Computed values

* heavily selenium-doped SiGe (F-43m, 1.5×10²¹ dopant atoms/cm³ on 6.25% of the germanium sites), chemically ordered alloy, periodic neutral impurities, r2SCAN lattice of the undoped host, spin-orbit coupling neglected: TASK on r2SCAN geometries (remark: not checked against measurements; its carriers are neither clearly free nor bound) calculated in-gap impurity band centroid above the valence band edge 1.11 eV, calculated minimum energy E_min of the impurity-derived gap states (vs. VBM) 0.54 eV, calculated E_max(in-gap impurity band) − Ev 1.30 eV, electron occupancy of the impurity band in the bandgap 99 %, Se character of the in-gap impurity band 14 %, proportion of the impurity-induced gap states on the selenium atom's nearest neighbours 38 %
* α-Ga₂O₃ (R-3c) with Sb/(Sb+Ga) = 3.12% (1.3×10²¹ cm⁻³), neutral dopants in a periodic supercell, undoped r2SCAN lattice parameters, without SOC: TASK on r2SCAN geometries (remark: not checked against measurements) calculated in-gap impurity band centroid above the valence band edge 2.90 eV, calculated minimum energy E_min of the impurity-derived gap states (vs. VBM) 2.72 eV, calculated E_max(in-gap impurity band) − Ev 2.95 eV, electron occupancy of the impurity band in the bandgap 100 %, Sb character of the in-gap impurity band 35 %, proportion of the impurity-induced gap states on the antimony atom's nearest neighbours 54 %
* heavily silicon-doped AlP (F-43m, 1.5×10²¹ dopant atoms/cm³ on 6.25% of the phosphorus sites), neutral dopants in a periodic supercell, undoped r2SCAN lattice parameters, without SOC: TASK on r2SCAN geometries (remark: not checked against measurements; its carriers are neither clearly free nor bound; the valence band edge is ill-defined) calculated in-gap impurity band centroid above the valence band edge 0.17 eV, calculated minimum energy E_min of the impurity-derived gap states (vs. VBM) -0.15 eV, calculated E_max(in-gap impurity band) − Ev 0.45 eV, electron occupancy of the impurity band in the bandgap 76 %, Si character of the in-gap impurity band 24 %, proportion of the impurity-induced gap states on the silicon atom's nearest neighbours 17 %